Calculated properties

monoclinic Y2O3 in C2/m
functional: r2SCAN+D3(BJ)-ATM
calculated widest gap in the density of states around E_F: 4.602 eV
calculated highest occupied to lowest unoccupied eigenvalue gap: 4.602 eV
lab value: Y2O3 (Ia-3): band gap 5.6 eV (approximate value)

CaScAuTe3 (calcium scandium gold telluride) in P21/m, no. 11
functional: HSE
calculated widest gap in the density of states around E_F: 0.668 eV
calculated highest occupied to lowest unoccupied eigenvalue gap: 0.668 eV

W6PCl17 in Imm2, neutral Cl interstitial, 24-atom cell
functional: HISS
remark: doubtful
calculated widest gap in the density of states around E_F: 1.404 eV

Ca2Ga2O5 in Ima2
functional: r2SCAN+D4
calculated widest gap in the density of states around E_F: 3.049 eV
calculated highest occupied to lowest unoccupied eigenvalue gap: 3.049 eV

beta-KP2SbSe6 in P21
functional: EV93
calculated widest gap in the density of states around E_F: 2.127 eV
calculated highest occupied to lowest unoccupied eigenvalue gap: 2.127 eV

TaNbO5 (tantalum niobium oxide) in P2/m, no. 10, S_O defect (site 4 of 6), 1 in every 20 substituted
functional: r²SCAN
calculated widest gap in the density of states around E_F: 1.814 eV
calculated highest occupied to lowest unoccupied eigenvalue gap: 1.814 eV

RbKBrI in P4/mmm, no. 123, S_I defect, 1 in every 8 substituted
functional: HSE
calculated widest gap in the density of states around E_F: 2.766 eV
calculated highest occupied to lowest unoccupied eigenvalue gap: 1.998 eV
total magnetization of the cell: 1 μ_B
maximum local spin moment: 0.813 μ_B

La2YLuO6 in P21/c
functional: DD-RSH-CAM
calculated widest gap in the density of states around E_F: 7.727 eV
calculated highest occupied to lowest unoccupied eigenvalue gap: 7.727 eV

AlB4N5 in Imm2, neutral Al vacancy, 50-atom cell
functional: DD-r2SCANH
calculated widest gap in the density of states around E_F: 3.242 eV
calculated highest occupied to lowest unoccupied eigenvalue gap: 1.474 eV
total magnetization of the cell: 1 μ_B
maximum local spin moment: 0.316 μ_B

Tl2InTiCl6 (thallium indium titanium chloride) in R-3, no. 148, Br_Cl defect, 1 in every 18 substituted
functional: HISS
remark: doubtful
calculated widest gap in the density of states around E_F: 3.460 eV

Pb3SnSSe3 in Pmm2, no. 25
functional: BEEF-vdW
calculated widest gap in the density of states around E_F: 0.303 eV
calculated highest occupied to lowest unoccupied eigenvalue gap: 0.303 eV

CuH3NCl in I213, no. 199, Br_Cl defect, 1 in every 8 substituted
functional: DSH
calculated widest gap in the density of states around E_F: 5.472 eV
calculated highest occupied to lowest unoccupied eigenvalue gap: 5.472 eV